With HSE06 hybrid DFT, we obtain for a substitutional Os impurity at the Ti site (OsTi) in tetragonal SrTiO<sub>3</sub> (I4/mcm) (charge +2, spin 1, about C1 symmetry, nucleus: Os with 6 O at 1.87 to 1.96 Å, part of the defect and with the most spin) (remark: transition-metal guests' couplings missed their lab check; some of the distortion may be the host's own; the orbital term is left out, and may be large; the isotropic part lacks core polarization; in a test radical the isotropic part was over 25% off the all-electron value) a dipolar hyperfine coupling constant T of ¹⁸⁹Os (A<sub>∥</sub> = A<sub>iso</sub> + 2T) of 38.0 MHz.